[PET-MAD-S 1.6 (machine-learned potential)] MgGeN2 in P3m1, (11-20) surface, 6.4 Å film: surface formation energy = 1.30 J m⁻²
[PBEsol] InAuSb2(11-20) surface in P3m1, no. 156, film thickness 4.3 Å: surface formation energy = 0.40 J m⁻²
[BLYP] zinc-blende GaN(110) surface, film thickness 11.2 Å: surface formation energy = 1.52 J m⁻²
[MACE-MPA-0+D3(BJ) (machine-learned potential)] InGa2PAs2 in Imm2, (100) surface, 4.0 Å film: surface formation energy = 0.71 J m⁻²
[optB88-vdW] Ti2CN(100) surface in Pmmn, no. 59, film thickness 9.0 Å (remark: doubtful: it includes the strain energy of another functional's geometry): surface formation energy = 3.53 J m⁻²
[WC] cubic Ag2O(111) surface, film thickness 8.1 Å: surface formation energy = 0.65 J m⁻²
[PBEsol] Heusler ScCu2In(110) surface in Fm-3m, no. 225, film thickness 6.7 Å: surface formation energy = 1.51 J m⁻²
[PBE] In2CO(11-20) surface in P3m1, no. 156, film thickness 7.4 Å: surface formation energy = 0.86 J m⁻²
[PET-MAD-S 1.6 (machine-learned potential)] rock-salt BaO(001) surface in Fm-3m, no. 225, film thickness 11.2 Å: surface formation energy = 0.43 J m⁻²
[PBEsol] Zn2STe in P3m1, (11-20) surface, 8.1 Å film: surface formation energy = 0.21 J m⁻²
[PBEsol] ordered HgS0.5Te0.5(11-20) surface in R3m, no. 160, film thickness 8.8 Å: surface formation energy = 0.13 J m⁻²
[LDA] PtPdSe2S2(001) surface in P2_1/c, no. 14, film thickness 5.6 Å: surface formation energy = 0.49 J m⁻²
[PET-MAD-S 1.6 (machine-learned potential)] WMoGeSi3(010) surface in Amm2, no. 38, film thickness 4.6 Å: surface formation energy = 2.04 J m⁻²
[r²SCAN+D3(BJ)] AgGaTe2(110) surface in I-42d, no. 122, film thickness 6.7 Å (remark: doubtful: it includes the strain energy of another functional's geometry): surface formation energy = 0.41 J m⁻²
[PBEsol] TaP4(101) surface in P4/mmm, no. 123, film thickness 8.1 Å: surface formation energy = 1.01 J m⁻²
[PBE] HfZr2CN2(110) surface in I4mm, no. 107, film thickness 4.6 Å: surface formation energy = 1.57 J m⁻²
[AM05] wurtzite BeO in P63mc, (10-10) surface, 7.0 Å film (remark: doubtful: it includes the strain energy of another functional's geometry): surface formation energy = 1.98 J m⁻²
[PBE] TaMo(010) surface in Cmmm, no. 65, film thickness 11.6 Å: surface formation energy = 2.54 J m⁻²
[LDA] MoP in P-6m2, (11-20) surface, 4.8 Å film (remark: doubtful: it includes the strain energy of another functional's geometry): surface formation energy = 2.67 J m⁻²
[rev-vdW-DF2] t-HfO2(100) surface, film thickness 3.6 Å (remark: doubtful: it includes the strain energy of another functional's geometry): surface formation energy = 1.36 J m⁻²
[r²SCAN] Cu2HfP2(0001) surface in P-3m1, no. 164, film thickness 12.1 Å (remark: doubtful: it includes the strain energy of another functional's geometry): surface formation energy = 0.71 J m⁻²
[PBE] K2AgTaS4 in Fddd, (010) surface, 16.9 Å film: surface formation energy = 0.19 J m⁻²
[PET-OMAD-S (machine-learned potential)] HfTi2N3(110) surface in I4/mmm, no. 139, film thickness 4.4 Å: surface formation energy = 1.38 J m⁻²
[PET-MAD-S 1.6 (machine-learned potential)] LuAl3(0001) surface in P6_3/mmc, no. 194, film thickness 6.9 Å: surface formation energy = 1.29 J m⁻²
[LAK] AgAlO2(010) surface in Pna2_1, no. 33, film thickness 3.4 Å (remark: doubtful: it includes the strain energy of another functional's geometry): surface formation energy = 1.58 J m⁻²
[PBE] ZrO2 in P42/nmc, (100) surface, 7.2 Å film: surface formation energy = 0.87 J m⁻²; vs measured: ZrO2 (tetragonal, P42/nmc): mean surface energy 0.9 J/m² (powder, nanostructure, surface enthalpy, nanocrystalline, area from XRD crystallite size, oxide melt solution calorimetry)
[r²SCAN+SOC] Nb4CN2 in I-4m2, (100) surface, 4.4 Å film (remark: doubtful: it includes the strain energy of another functional's geometry): surface formation energy = 1.67 J m⁻²
[PBEsol] double perovskite MgLa2TiO6(010) surface, film thickness 11.1 Å: surface formation energy = 1.17 J m⁻²
[revPBE] CoNiGeSi(010) surface in Pmc2_1, no. 26, film thickness 11.6 Å (remark: doubtful: it includes the strain energy of another functional's geometry): surface formation energy = 1.88 J m⁻²
[PBE] FeB in Cmcm, (001) surface, 5.9 Å film (remark: doubtful: it includes the strain energy of another functional's geometry): surface formation energy = 3.00 J m⁻²
[rSCAN] TiNbC2(11-20) surface in R-3m, no. 166, film thickness 7.7 Å (remark: doubtful: it includes the strain energy of another functional's geometry): surface formation energy = 3.57 J m⁻²
[r²SCAN] HfZr2N3(001) surface in I4/mmm, no. 139, film thickness 20.6 Å (remark: doubtful: it includes the strain energy of another functional's geometry): surface formation energy = 1.75 J m⁻²